r²SCAN+SOC gives a neutral Hf vacancy (17-fold site) in Hf5Ge3N (space group P63/mcm) (36-atom cell) a density of states N(E) averaged over approximately E_F ± 0.4 eV of 0.414 states/eV per atom.
vdW-DF-cx predicts that trigonal NbW₆CN₆ (space group P3m1) (remark: doubtful: it includes the strain energy of another functional's geometry) has a formation energy per atom of -0.65 eV per atom.
DFT-r2SCAN gives V_Fe⁰ (site 6 of 6) in monoclinic Fe₆CoPtNi₄ (space group Cm) (cell size N_atoms = 36) a mean outward displacement of first-shell atoms from the defect site of -0.049 Å and a maximum displacement of a host atom from its unrelaxed position of 0.143 Å.
BEEF-vdW gives rhombohedral Zr₃Ta₃Ir₂ (space group R32) a formation energy per atom of -0.40 eV per atom.